## PbSnS2 (R-3m, no. 166), (10-10) surface, film thickness 4.8 Å
PBE results
ionisation energy: 4.92 eV

## BiInSe2Te (R3m, no. 160), nanosheet, 2-layer slab
PBEsol results
calculated E_g (direct): 1.025 eV

## Fe2PtNi3 (P4/mmm, no. 123), (1 1 0) surface, film thickness 5.4 Å
WC results
net magnetization: 1.36 Bohr magnetons per atom

## 1T-TiSe2 (P-3m1), sheet, 3 layers
LDA results
workfunction: 5.49 eV

## CoNi2Cu2 (I4/mmm, no. 139), (1 1 0) surface, film thickness 5.2 Å
PBEsol results
remark: doubtful
electronic density of states near the Fermi level (within about 0.2 eV): 1.449 states/eV per atom

## BeAl2O4 (P21/m)
MACE-MPA-0 (machine-learned potential) results
Debye temperature from elastic constants: 740.9 K
experimental value: BeAl2O4 (olivine, Pnma): Debye temperature = 1072.1 K (298 K, from elastic constants, ultrasonic pulse)

## 4H-CdI2, nanosheet, 2-layer slab
PBE+D3(BJ) results
mean nearest-neighbour (NN) spacing: 3.003 Å
thickness excluding van der Waals radii: 10.34 Å
mean spacing of neighbouring layers: 6.864 Å

## Ag3Cu3Sn2 (Pmm2), Pd substituting for Ag (site 2 of 2), under -0.75% of biaxial strain in the (100) plane (on the ordered crystal's own axes), 1 in 12
PBE results
electronic density of states near the Fermi level (within about 0.4 eV): 0.261 states/eV per atom

## chalcopyrite ZnSnSb2
r2SCAN results
lattice constant a: 6.326 Å
unit-cell parameter c: 12.63 Å
experimental value: a = 6.28, c = 12.56 Å (chalcopyrite)

## NiSi, (001)-oriented slab, thickness ≈ 11 Å, Co substituted for the outermost Ni
PBE results
workfunction: 4.46 eV

## 4H-Ge (P63/mmc, no. 194), (0001) surface, H-terminated 6.7 Å slab
rSCAN results
ionisation energy: 4.77 eV

## Sb2SeSTe (P2/m), sheet, 3 layers
PBE+D3(BJ) results
ionisation energy: 5.26 eV

## Ruddlesden-Popper Ba2ZrO4 (I4/mmm, no. 139), (0 0 1) surface, film thickness 13.4 Å
HSE06@PBE results
calculated energy band gap: 4.17 eV

## LaScSb (I4/mmm), (100) surface, 6.7 Å film
PBE results
electronic density of states near the Fermi level (within about 0.2 eV): 1.423 states/eV per atom

## Sr2TiRuO6 (I4/m)
PBEsol results
remark: doubtful: it includes the strain energy of another functional's geometry
E_form: -2.74 eV/atom

## LaTh3Zn2 (Fmm2), neutral La vacancy, 24-atom cell
AM05 results
electronic density of states near the Fermi level (within about 0.4 eV): 1.268 states/eV per atom